Simulation summary

bare amorphous HfO2, reaction Mo(PhEt)2 → Mo(PhEt)* + PhEt (Mo(PhEt)2 = bis(ethylbenzene)molybdenum), 1.19 nm² cell, gas at 10 Pa by transition-state theory on ωB97M-V//r2SCAN+rVV10 (remark: r2SCAN+rVV10 missed its lab check on sticking probabilities; a higher saddle may lie on the way; a lower path may exist; an unconfirmed saddle; an upper limit; crowded by its periodic images; one patch of a glass that a learned potential made) => Arrhenius activation energy E$_a$ with the adsorbed state as initial state, T = 250 °C 1.99 eV, log10 of the rate constant from the adsorbed state in s⁻¹ at 250 °C -6.5
clean (110) surface of tungsten, reaction [C4H9S]* + WCl5 → Cl* + [C4H9S]WCl4 at a full inhibitor layer of butanethiol (bound by BuSH → C4H9S* + ½ H2; 6.1 per nm²), surface cell area 1.48 nm², p = 10 Pa by transition-state theory on rev-vdW-DF2//r2SCAN+rVV10 (remark: not checked against measurements; a higher saddle may lie on the way; an inhibitor lifts off the surface, over an unknown barrier; from a constrained structure, not a true saddle; includes a rearrangement of the surface; the adsorbed precursor is ionized, so this holds only at about one per cell; the top may be a constrained point on the way into the layer; with estimated vibrations) => Arrhenius activation energy E$_a$ with the adsorbed state as initial state, T = 400 °C 2.74 eV, log10 of the rate constant from the adsorbed state in s⁻¹ at 400 °C -7.9
amorphous SiO2 with 4.1 OH per nm², reaction O-H* + RuCpEt(CO)2 → O-RuEt(CO)2* + CpH (RuCpEt(CO)2 = dicarbonyl(cyclopentadienyl)(ethyl)ruthenium) at a full inhibitor layer of bis(dimethylamino)dimethylsilane (bound by SiMe2(NMe2)2 + H* → SiC4H12N* + C2H7N; 2.1 per nm²), 1.45 nm² cell, gas at 10 Pa by transition-state theory on optB88-vdW//r2SCAN+rVV10 (remark: not checked against measurements; an unconfirmed saddle; one patch of a glass that a learned potential made; the slab has a lower form; with estimated vibrations) => Arrhenius activation energy E$_a$ with the adsorbed state as initial state, T = 250 °C 2.22 eV, log10 of the rate constant from the adsorbed state in s⁻¹ at 250 °C -9.5, log10(k$_{rev}$/s⁻¹) at 250 °C 12.3, log10 of the reaction probability at 250 °C -18.7
bare TiN(100), reaction [C4H9S]* + WOCl4 → Cl* + [C4H9S]WOCl3* at a full inhibitor layer of butanethiol (bound by BuSH → C4H9S* + ½ H2; 5.6 per nm²), less one molecule per cell,, 1.78 nm² cell, gas at 10 Pa by transition-state theory on rev-vdW-DF2//r2SCAN+rVV10 (remark: not checked against measurements; from a constrained structure, not a true saddle; other bonds change too; the adsorbed precursor is ionized, so this holds only at about one per cell; the reference layer relaxed to a lower form; the top may be a constrained point on the way into the layer; with estimated vibrations) => Arrhenius activation energy E$_a$ with the adsorbed state as initial state, T = 400 °C 0.68 eV, log10 of the rate constant from the adsorbed state in s⁻¹ at 400 °C 7.1, log10(r$_{fwd}$ / s⁻¹) per site at 400 °C, reverse reaction neglected -0.6
clean (0001) surface of ruthenium, reaction Hf(NEtMe)4 → C12H31HfN4* + H* (by C-H scission; Hf(NEtMe)4 = tetrakis(ethylmethylamido)hafnium) at a full inhibitor layer of pyridine (bound by pyridine → pyridine*; 2.5 per nm²), surface cell area 1.57 nm², p = 10 Pa by transition-state theory on r2SCAN+rVV10 (remark: not checked against measurements; the inhibitors move aside, over an unknown barrier; with estimated vibrations) => Arrhenius activation energy E$_a$ with the adsorbed state as initial state, T = 250 °C 0.89 eV, log10 of the rate constant from the adsorbed state in s⁻¹ at 250 °C 1.2